First-principles data

At the DFT-PBEsol level, a (010)-oriented surface of Ag₂SnSe₃ (No. 44) (18.9 Å thick film) shows a surface energy of 0.22 J/m².
According to PET-OMAD-S (machine-learned potential), a (0001)-oriented surface of MgNiO₃ (No. 148) (18.0 Å thick film) has a surface energy of 0.88 J/m².
According to DFT-PBEsol, a (001)-oriented surface of BaNiGa₂ (No. 63) (7.1 Å thick film) has a surface energy of 0.94 J/m².
According to DFT-PBEsol, the (001) surface of NaLiTe (Pnma) (8.3 Å film) has a surface energy of 0.38 J/m².